Calculated properties

## rutile (titanium(IV) oxide), Mn_Ti, charge -1, S = 2, approximately D2h symmetry
PBEsol on HSE06 geometries results
total spin-up minus spin-down population of the Mn atoms: 3.44 electrons
total spin-up minus spin-down population of the O atoms: 0.20 electrons
total spin-up minus spin-down population of the Ti atoms: 0.36 electrons